Simulation summary

Na2Ca3Br8 in C2/m, at 300 K; r2SCAN+rVV10; κ_lat (a axis): 0.48 W m⁻¹ K⁻¹; κL along b: 0.73 W m⁻¹ K⁻¹; lattice thermal conductivity along the c axis: 0.81 W m⁻¹ K⁻¹
BaGa(PO4)2 in C2/m; r2SCAN meta-GGA (remark: has imaginary modes; without LO-TO splitting); ω_max(Γ): 1042 cm⁻¹
CsGeTaS5 in P-1, positive charge carriers (holes); r2SCAN + spin-orbit coupling (remark: The undoped crystal's own electrons and holes change the coefficient by 10 μV/K or more up to 10¹⁸ per cm³ at 900 K, and the second set's often at heavier doping and lower temperature too. Those values hang on the gap, and on giving electrons and holes the same relaxation time. r2SCAN usually makes a gap too narrow. HSE06 gives these bands a gap of 1.70 eV); S at carrier concentration 1e+18 cm⁻³ and T = 600 K: 739 uV/K; S at carrier concentration 1e+19 cm⁻³ and T = 600 K: 541 uV/K; S at carrier concentration 1e+20 cm⁻³ and T = 600 K: 344 uV/K; S at carrier concentration 1e+21 cm⁻³ and T = 600 K: 159 uV/K
Rb2HgSnTe4 in I-42m; r2SCAN+rVV10 and r2SCAN; mean LO phonon frequency ωLO: 15 meV
BiMgO3 in P21/c; r2SCAN + spin-orbit coupling; 900 K thermoelectric power (TEP) without doping: -380 uV/K
SrCaSn2O6 in Pmn21; r2SCAN meta-GGA; theoretical minimum direct band gap: 2.99 eV; bandgap calculated with spin–orbit coupling (SOC): 2.91 eV
RbAuBr4 in P21/c, at 300 K; r2SCAN+rVV10; 50% thermal conductivity accumulation frequency: 19 cm⁻¹; 90% thermal conductivity accumulation frequency: 49 cm⁻¹
Bi2Se3 in C2/m; HSE06 + spin-orbit coupling; undoped electrical conductivity normalised by relaxation time τ (third principal axis, 300 K): 2.1e-05 ×10¹⁸ per Ω m s; undoped electrical conductivity normalised by relaxation time τ (third principal axis, 600 K): 0.014 ×10¹⁸ per Ω m s; undoped electrical conductivity normalised by relaxation time τ (third principal axis, 900 K): 0.16 ×10¹⁸ per Ω m s
CaIn2O4 in Cmcm; r2SCAN meta-GGA; ΔEf: -2.25 eV per atom
wurtzite GaP in P63mc; r2SCAN meta-GGA (remark: signs depend on the cell's orientation); electrooptic constant r33: -1.89 pm/V; electrooptic constant r13: 0.62 pm/V; electrooptic constant r51: 0.57 pm/V
Y2Ni2O7 in Fd-3m, at 300 K; r2SCAN+U; 50% thermal conductivity accumulation frequency: 70 cm⁻¹; 90% thermal conductivity accumulation frequency: 254 cm⁻¹
Ta3Ni2Si in Fd-3m; r2SCAN meta-GGA; temperature coefficient of resistivity at 300 K: 0.35 % per K; ρ(77 K): 49 μΩ·cm; ρ_wire (8 nm, 300 K, best of three axes): 290 μΩ·cm; current-weighted average electron MFP ⟨ℓ⟩ at 300 K: 1.4 nm; Drude momentum relaxation time at 300 K: 7.6 fs; Wiedemann–Franz estimate of κe at T = 300 K: 2.8 W m⁻¹ K⁻¹
LaAlO3 in I4/mcm, free carriers (electrons); HSE06 + spin-orbit coupling; maximum power factor per unit relaxation time (PF/τ) at 300 K: 2.9 ×10¹⁰ W/(m K² s); maximum power factor per unit relaxation time (PF/τ) at 600 K: 8.1 ×10¹⁰ W/(m K² s); maximum power factor per unit relaxation time (PF/τ) at 900 K: 14 ×10¹⁰ W/(m K² s)
Ba(SCN)2 in C2/c, positive charge carriers (holes); HSE06 + spin-orbit coupling (remark: The holes are so heavy that they may hop rather than move in bands, which the calculation assumes); maximum power factor per unit relaxation time (PF/τ) at 300 K: 9.0 ×10¹⁰ W/(m K² s); maximum power factor per unit relaxation time (PF/τ) at 600 K: 12 ×10¹⁰ W/(m K² s); maximum power factor per unit relaxation time (PF/τ) at 900 K: 14 ×10¹⁰ W/(m K² s)
Cs2NaGaF6 in R-3m, free carriers (electrons); r2SCAN + spin-orbit coupling; S at carrier concentration 1e+18 cm⁻³ and T = 300 K: -404 uV/K; S at carrier concentration 1e+19 cm⁻³ and T = 300 K: -213 uV/K; S at carrier concentration 1e+20 cm⁻³ and T = 300 K: -68 uV/K
Sc2Mo3O12 in Pbcn; r2SCAN meta-GGA (remark: without LO-TO splitting); ω_max(Γ): 1007 cm⁻¹
MgZn7O8 in Cm, at 300 K; r2SCAN meta-GGA; phonon thermal conductivity: 27 W m⁻¹ K⁻¹; lattice thermal conductivity without isotope scattering: 29 W m⁻¹ K⁻¹; lattice thermal conductivity at a crystallite size of 100 nm: 12 W m⁻¹ K⁻¹; phonon thermal diffusivity: 9.8 mm²/s; constant-volume heat capacity: 2.78 MJ/(m³ K); specific-heat-weighted anharmonic phonon linewidth in percent of frequency: 0.91
Li2B2Se5 in C2/c, holes; r2SCAN + spin-orbit coupling; S at carrier concentration 1e+18 cm⁻³ and T = 600 K: 660 uV/K; S at carrier concentration 1e+19 cm⁻³ and T = 600 K: 464 uV/K; S at carrier concentration 1e+20 cm⁻³ and T = 600 K: 278 uV/K; S at carrier concentration 1e+21 cm⁻³ and T = 600 K: 132 uV/K
CuAlTeSe in Cc; r2SCAN + spin-orbit coupling; intrinsic electron or hole concentration at 900 K: 3.3e+15 cm⁻³
TlBr2 in Pnna, positive charge carriers (holes); HSE06 + spin-orbit coupling; S at carrier concentration 1e+18 cm⁻³ and T = 600 K: 706 uV/K; S at carrier concentration 1e+19 cm⁻³ and T = 600 K: 507 uV/K; S at carrier concentration 1e+20 cm⁻³ and T = 600 K: 310 uV/K; S at carrier concentration 1e+21 cm⁻³ and T = 600 K: 118 uV/K
KNa2BN2 in I4/mmm; r2SCAN meta-GGA; specific heat at constant volume at 298 K: 0.946 kJ/(kg K)
CuCd2InS4 in I-42m; HSE06 + spin-orbit coupling; 900 K thermoelectric power (TEP) without doping: -570 uV/K
La3CrN5 in I4/mcm; r2SCAN meta-GGA; Δa/a0 in percent at a ΔV/V0 of 1%: 0.39; Δc/c (%) per 1% ΔV/V: 0.22
GeTa2O6 in Cc, positive charge carriers (holes); r2SCAN + spin-orbit coupling; S at carrier concentration 1e+18 cm⁻³ and T = 600 K: 719 uV/K; S at carrier concentration 1e+19 cm⁻³ and T = 600 K: 520 uV/K; S at carrier concentration 1e+20 cm⁻³ and T = 600 K: 323 uV/K; S at carrier concentration 1e+21 cm⁻³ and T = 600 K: 132 uV/K
CrHfF6 in I4/mmm; r2SCAN+U and HSE06 (remark: has imaginary modes); highest polar LO phonon frequency: 645 cm⁻¹
8H-SiC; r2SCAN meta-GGA; average linear thermal expansion coefficient at 300 K: 2.4 ppm/K; average linear CTE (300–1000 K): 4.2 ppm/K; fully quasi-harmonic thermal expansion coefficient at 300 K: 2.4 ppm/K; Grüneisen parameter γ at 300 K: 0.75; thermal pressure coefficient at 300 K: 1.6 MPa/K; ZPE-induced relative change in equilibrium volume: 0.80 % of volume [lab value: SiC (phase not stated): linear thermal expansion coefficient 4.5 10⁻⁶/K, Grüneisen parameter 0.76 (high-temperature value, thermal expansion)]
C14H26CoO6 in P-1; r2SCAN+rVV10; specific heat at constant volume at 298 K: 1.24 kJ/(kg K)
TiFe in Pm-3m; r2SCAN meta-GGA; unscreened plasma frequency: 3.7 eV; RMS Fermi speed: 0.60 ×10⁶ m/s; electron–phonon coupling-weighted log-average phonon energy ħω_log: 29 meV; Allen–Dynes root-mean-square phonon frequency ω2: 32 meV; EPC constant λ × second moment of the phonon energy ⟨ω²⟩: 100 meV²; median phonon energy weighted by α²F(ω)/ω: 31 meV
ordered Sn0.5Ge0.5Se2 in P-42c; r2SCAN+rVV10 and r2SCAN (remark: signs depend on the cell's orientation); piezoelectric constant e14: 0.03 C/m2; piezoelectric constant e36: 0.11 C/m2
Ba2Y2O5 in C2/m; r2SCAN meta-GGA; root mean square displacement (RMSD) of O along the crystallographic a axis at 298 K: 0.089 Å; r.m.s. amplitude of vibration of oxygen parallel to the b axis at 298 K: 0.093 Å; rms displacement of O along c at 298 K: 0.090 Å
IrTaO4 in I41md; r2SCAN meta-GGA; static k value: 23.1
InSbO4 in P21/c; r2SCAN meta-GGA; average on-site force constant of In: 274 N/m; average on-site force constant of Sb: 560 N/m; average on-site force constant of O: 238 N/m